Computed values

r²SCAN+rVV10 predicts that Ca2InBi5 [I4/mmm] has a formation energy of -0.43 eV/atom.

r²SCAN+U gives Rb2UI2Cl4 [I4/mmm] an energy above hull of 15 meV/atom and a density of 3.91 g/cm³.